wurtzite aluminum nitride (space group No. 186), S–Ca complex (SN–CaAl), charge +1, spin 1/2, about Cs symmetry, nucleus: N with 3 Al at 1.83 to 1.85 Å and 1 Ca at 2.16 Å, 3.78 Å from the atom with the most spin, mean of 2 alike by HSE06 => principal ¹⁴N hyperfine value (smallest in size) -0.37 MHz, principal ¹⁴N hyperfine value (middle in size) -0.54 MHz, principal ¹⁴N hyperfine value (largest in size) 3.01 MHz, core-polarization part of the isotropic ¹⁴N hyperfine coupling -1.15 MHz
β-silicon nitride (space group No. 176), Rh interstitial (Rh_i), charge +2, spin 1/2, about Ci symmetry, nucleus: N with 3 Si at 1.78 to 1.80 Å and 1 Rh at 2.29 Å, 2.29 Å from the atom with the most spin, mean of 2 alike, the higher in isotropic coupling's size of 2 such by HSE06 => principal ¹⁴N hyperfine value (smallest in size) 2.77 MHz, principal ¹⁴N hyperfine value (middle in size) 2.87 MHz, principal ¹⁴N hyperfine value (largest in size) 4.39 MHz, core-polarization part of the isotropic ¹⁴N hyperfine coupling -0.12 MHz